DFT results

Si dangling bond (backed by two Si and one O) with As in place of the Si near the interface of SiO2 on Si0.75Ge0.25(001) strained to Si, 0.8 Å into the Si0.75Ge0.25 from interface 2 / r²SCAN (remark: one site in one model; one charge is only metastable; the same calculation in HSE06 missed its lab check) / transition level above valence band of Si0.75Ge0.25 (0/-1) 1.66 eV / transition level above valence band of Si0.75Ge0.25 (0/-2) 1.32 eV / transition level above valence band of Si0.75Ge0.25 (-1/-2) 0.98 eV
N on Si's site near the interface of pseudomorphic Si0.75Ge0.25 on Si(001), 2.4 Å into the Si from interface 1, at a site bonded to 4 Si / HISS (remark: one site in one model; the same calculation in HSE06 missed its lab check) / transition level above valence band of Si0.75Ge0.25 (+1/0) 0.15 eV / transition level above valence band of Si0.75Ge0.25 (0/-1) 0.91 eV